formula, space group, system, method, remark, result
SiO₂/Si(001) (model 2), -, Si atom (bonded to 1 F at 1.61 Å and 3 Si at 2.31 to 2.42 Å; bonded to the added F; 1.5 Å into the Si from the interface) at an O vacancy with added 2 F (charge 0; 0.4 Å into the amorphous SiO2 from the interface) in a stack, r2SCAN ΔSCF on HSE06 geometries, atoms' shifts narrowly missed their lab check; one small model of the interface; the frozen core made Si's shifts 12% too large in test molecules, "ΔBE (Si 2p, same atom, with defect minus without) -0.08 eV"
dissociative ionization of gaseous WCl(OH) by electron impact to give WCl + OH⁺ + 2 e⁻, -, -, B2GP-PLYP-D3(BJ)//ωB97X-D3(BJ), not checked against measurements; a ground state's spin is unsure, thermodynamic threshold (T = 0 K) 18.20 eV
Pca2₁ Hf₀.₅Zr₀.₅O₂ with 6.25% Sn on the cation sites, -, "(001) film at 0% biaxial strain, one quasi-random Hf15Zr15Sn2O64 cell, single domain, axis 1 the long one and 3 along the polarization as counted from fluorite", r2SCAN+rVV10, not checked against measurements, "clamped-film piezoelectric coefficient d33,f along the film normal -4.72 pm/V"
regular Al-O bond near the interface of Al2O3 on As-terminated In0.5Ga0.5As(001), -, "1.0 Å into the amorphous Al2O3 from interface 1, the upper As-terminated (001) face of In0.5Ga0.5As against Al2O3, total charge 0, reaction: Al-O + H2 → Al-H + H-O", HSE06, one path at one site in one model; the bonds that change differ from those named; not checked against measurements, energy of the reaction-path starting point relative to the neutral site and H₂ at infinite separation 0.17 eV; energy at the top of the minimum-energy path relative to the unreacted neutral site and isolated H₂ 2.25 eV; final-state energy relative to the isolated neutral site and gas-phase H₂ 2.02 eV
I⁻ binding to [In(H₂O)₆]³⁺ in water to give [InI(H₂O)₅]²⁺ and H₂O, -, -, PBE0-D3(BJ)/SMD//B3LYP-D4 with 12 explicit outer waters, the same calculation in ωB97M-V/SMD missed its lab check; the method's mean absolute error on like measurements is 2.2 log units, base-10 logarithm of the binding constant K at 25 °C 2.3
TaSi₂, P6₂22, Pt_Ta, RPBE + defect scattering theory, not checked against measurements, orientationally averaged specific residual resistivity (dilute limit) 84.1 μΩ cm per at.%
bare Cu(111), -, "reaction RuCp2 → C10H9Ru* + H* (by C-H scission; RuCp2 = bis(cyclopentadienyl)ruthenium) at a full inhibitor layer of aniline (bound by aniline → C6H6N* + ½ H2; 5.4 per nm²), 1.48 nm² cell, gas at 10 Pa", transition-state theory on rev-vdW-DF2//r2SCAN+rVV10, "not checked against measurements; a surface atom is drawn up, over an unknown barrier; from a constrained structure, not a true saddle; the final products' energy is unknown; with estimated vibrations", "log10 of the net turnover frequency in s⁻¹ at 150 °C, neglecting competing reactions -32.7; log10 of the net turnover frequency in s⁻¹ at 250 °C, neglecting competing reactions -26.4; log10 of the net turnover frequency in s⁻¹ at 350 °C, neglecting competing reactions -22.1"
Ta₂N, P-31m, "cobalt diffusion via vacancies, on Ta's site, paired with a vacancy of Ta", PBEsol on r2SCAN geometries, -, Co magnetic moment at the saddle point 0.0 Bohr magnetons
W(110) (clean surface), -, "isopropoxodimethylaluminium adsorbed on a full inhibitor layer of acetylacetone (enol) (bound by Hacac → C5H7O2* + ½ H2; 2.7 per nm²), 1.48 nm² cell", r2SCAN+rVV10, -, nearest-neighbour distance from the molecule's Al to inhibitor H 2.39 angstrom; elevation of the precursor's Al above the highest non-hydrogen atom of the undisturbed layer 2.3 angstrom; net charge of the adsorbed molecule by Bader charge analysis 0.00 e
"amorphous mixed oxide of indium, gallium and zinc in the atomic proportions 1:3:2", -, "O atom (of a hydroxyl; neighbours Ga at 1.96 Å (which has 5 O), Zn at 2.21 Å (5 O); H at 0.966 Å; 0.97 Å from the defect) at interstitial H (charge -1; as a hydroxyl; nearest metals Ga at 2.4 Å, Zn at 2.6 Å, In at 2.9 Å, Zn at 3.0 Å and Zn at 3.0 Å)", HSE06 ΔSCF on r2SCAN geometries, "a learned potential made the glass; metals trap two of the electrons, and in HSE06 such forms are almost never as stable as charge +1; includes a lasting rearrangement of the glass; without the cell's charged background, about 0.2 eV higher per unit of positive charge", ΔEB(O 1s) with respect to the pristine-film O average 0.44 eV
Pd5Ga3, Pbam, "r2SCAN structure, axes c < a < b", r2SCAN + Boltzmann transport with a constant relaxation time, this method missed its lab check on Hall coefficients for a constant mean free path; a component's sign depends on the scattering that is assumed, "ordinary RH at 295 K (H ∥ a, low-field limit, negative if electron-like) 0.447 ×10⁻¹⁰ m³/C; ordinary Hall coefficient for B ∥ b and ωcτ ≪ 1 at 295 K (RH < 0 for electrons) 0.824 ×10⁻¹⁰ m³/C; ordinary Hall coefficient R0 in the low-field limit (T = 295 K, H ∥ c, negative for electrons) -1.56 ×10⁻¹⁰ m³/C; direction-averaged ordinary low-field Hall coefficient RH at 295 K (negative for electrons) -0.095 ×10⁻¹⁰ m³/C"
3C-SiC, -, "Ti_C, charge +2, Ti relaxed off the site, like an interstitial beside a vacancy", r2SCAN, -, Ti off-site displacement Δr 1.43 angstrom